Simulation summary

hybrid DFT (HSE06) predicts that Zn_i point defect near the interface of a-Al$_2$O$_3$ on a-InGa$_3$Zn$_2$O$_8$ (5.8 Å into the amorphous InGa3Zn2O8 from interface 1, bonded to 3 O at charge +2) (remark: one site in one model) has a net spin polarization N↑ − N↓ in charge state +2 of 0.00 μB, a nearest-neighbour distance of the Zn atom (Zn–O), q = +2 of 1.850 Å and a partial charge of the zinc atom from intrinsic atomic orbitals, charge state +2 of 1.49 e.
r2SCAN+rVV10 gives the short-circuited Zr(0001)/Pca2_1-HfO$_2$(001)/Zr(0001) heterostructure (8 cation planes thick, hcp Zr strained to fit the film, abrupt single-domain model, polarization counted from cubic fluorite) (remark: this method missed its lab check; the electrode is strained by up to 7.1%; an electrode reconstructed; includes any change in the interface's bonding) an electron barrier change ΔΦ$_n$ upon polarization switching (away from the electrode minus toward it) of -0.23 eV and a screening length λ$_{eff}$ of -0.018 Å.